{"compound": "transfer of (CH₃)₃CNH from adsorbed Mo((CH₃)₃CNH)(NH) to the Mo/N-terminated β-Mo₂N(001) surface to leave adsorbed Mo(NH)", "method": "harmonic transition-state theory on RPBE//rev-vdW-DF2", "remark": "the program warned about an electronic state; no saddle was found on the path", "log10 of the reverse rate coefficient in s⁻¹ per surface site at 300 °C, for unit coverages of the reacting species": 13.0}
{"compound": "the reaction SiHI3* → SiI3* + H* on Si-terminated C49-TiSi2(021) (axes a < c < b)", "method": "harmonic transition-state theory on RPBE//rev-vdW-DF2", "remark": "the surface itself rearranges; an adsorbate has partly split", "log10 of the reverse rate coefficient in s⁻¹ per surface site at 300 °C, for unit coverages of the reacting species": 5.7}
{"compound": "Rh(PF₃)₃* → Rh(PF₃)₂* + PF₃* on Rh(111)", "method": "harmonic transition-state theory on RPBE//rev-vdW-DF2", "remark": "the path may not begin at the reactant's pose; no saddle, as the path falls straight to the products", "log10 of the reverse rate coefficient in s⁻¹ per surface site at 300 °C, for unit coverages of the reacting species": 7.8}
{"compound": "loss of one F atom from adsorbed CH₃F to the Ir(111) surface, leaving CH₃* and F*", "method": "harmonic transition-state theory on RPBE//rev-vdW-DF2", "remark": "only an estimate, as no saddle converged", "log10 of the reverse rate coefficient in s⁻¹ per surface site at 300 °C, for unit coverages of the reacting species": -0.4, "log10 of the reactive sticking coefficient at 300 °C": -15.1}
{"compound": "the reaction NH3* + I* → NH2* + HI* on Si-terminated hexagonal MoSi2(10-11)", "method": "harmonic transition-state theory on rev-vdW-DF2", "remark": "this method missed its lab check on barriers", "log10 of the reverse rate coefficient in s⁻¹ per surface site at 300 °C, for unit coverages of the reacting species": 7.5}
{"compound": "decomposition of adsorbed Ru(cyclo[C(CH₂CH₂)CHCHCHCHCH])(1,3-cyclohexadiene) to adsorbed Ru(1,3-cyclohexadiene) and adsorbed cyclo[C(CH₂CH₂)CHCHCHCHCH] on the (10-15) surface of ruthenium", "system": "chd: 1,3-cyclohexadiene", "method": "harmonic transition-state theory on rev-vdW-DF2", "remark": "this method missed its lab check on barriers; no saddle, and the path may rise further", "log10 of the reverse rate coefficient in s⁻¹ per surface site at 300 °C, for unit coverages of the reacting species": 3.5}
{"compound": "IrSi(011) surface step from Si₂H₆* + F* to SiH₃SiH₂* + HF* (terminating layer Si, crystal axes b < a < c)", "method": "harmonic transition-state theory on rev-vdW-DF2", "remark": "this method missed its lab check on barriers; an adsorbate has partly split; the path may rise further; only an estimate, as no saddle converged", "log10 of the reverse rate coefficient in s⁻¹ per surface site at 300 °C, for unit coverages of the reacting species": 7.1}
{"compound": "elementary step AlI₂* + CuCl* → AlClI₂* + Cu* on Al-terminated θ-CuAl₂(001)", "method": "harmonic transition-state theory on optB88-vdW//rev-vdW-DF2", "remark": "the same calculation in rev-vdW-DF2 missed its lab check on barriers; the surface itself rearranges", "log10 of the reverse rate coefficient in s⁻¹ per surface site at 300 °C, for unit coverages of the reacting species": 10.4}
{"compound": "the reaction BBB* → B2* + B* on Al/Co-terminated CoAl(110)", "method": "harmonic transition-state theory on optB88-vdW//rev-vdW-DF2", "remark": "the same calculation in rev-vdW-DF2 missed its lab check on barriers; the surface itself rearranges; the saddle has no imaginary mode on a rigid slab", "log10 of the reverse rate coefficient in s⁻¹ per surface site at 300 °C, for unit coverages of the reacting species": 8.2}
{"compound": "the reaction Al(C2H5)2(Cp)* → Al(C2H5)2* + (Cp)* on Al/Ni-terminated NiAl(110)", "method": "harmonic transition-state theory on RPBE//rev-vdW-DF2", "remark": "no saddle was found on the path", "log10 of the reverse rate coefficient in s⁻¹ per surface site at 300 °C, for unit coverages of the reacting species": 7.4, "log10 of the reactive sticking coefficient at 300 °C": -11.4}
{"compound": "elementary step MoOCl₄* → MoOCl₃* + Cl* on O-covered Mo(110) with 5.3 preadsorbed O atoms per nm²", "system": "cell cross-section 1.12 nm^2", "method": "harmonic transition-state theory on RPBE//rev-vdW-DF2", "remark": "it may split as it lands; the layer rearranges into a higher form than its reference, and a lower one may exist", "log10 of the reverse rate coefficient in s⁻¹ per surface site at 300 °C, for unit coverages of the reacting species": 6.5}
{"compound": "CH₃C(CH₂)CH₂* → CH₃C(CH)CH₂* + H* on the Al-terminated Al₃Ta(110) surface", "method": "harmonic transition-state theory on RPBE//rev-vdW-DF2", "remark": "a lower minimum than the products' lies just after the saddle", "log10 of the reverse rate coefficient in s⁻¹ per surface site at 300 °C, for unit coverages of the reacting species": 11.7}
{"compound": "H transfer to the surface, SiHOC(CH₃)(CHC(CH₃)(O))* → SiOC(CH₃)(CHC(CH₃)(O))* + H*, on Ni/Si-terminated NiSi(111)", "method": "harmonic transition-state theory on RPBE//rev-vdW-DF2", "remark": "the surface itself rearranges; the saddle has no imaginary mode on a rigid slab; the saddle is mainly another motion than the bond's breaking", "log10 of the reverse rate coefficient in s⁻¹ per surface site at 300 °C, for unit coverages of the reacting species": 0.0}
{"compound": "SiC_ad → Cad + Si_ad on Al/Sc-terminated Al₃Sc(111)", "method": "harmonic transition-state theory on rev-vdW-DF2", "remark": "this method missed its lab check on barriers; an adsorbed atom has sunk below the surface", "log10 of the reverse rate coefficient in s⁻¹ per surface site at 300 °C, for unit coverages of the reacting species": 0.2}
{"compound": "the reaction CH2NH* → CHNH* + H* on Si-terminated TaSi2(10-12)", "method": "harmonic transition-state theory on RPBE//rev-vdW-DF2", "log10 of the reverse rate coefficient in s⁻¹ per surface site at 300 °C, for unit coverages of the reacting species": 7.2, "log10 of the reactive sticking coefficient at 300 °C": -2.1}